Task: estimate the DFT (r2SCAN) result for a gallium substitutional on zirconium (GaZr) in orthorhombic ZrSi2 (space group #63) (chemical-potential range limited by precipitation of the pure elements or by vacancies forming spontaneously, without other compounds as competing phases) (remark: not checked against measurements).
Answer: heat of solution of bulk gallium at the Zr-rich limit 4.17 eV and heat of solution of bulk gallium at the Si-rich limit 2.58 eV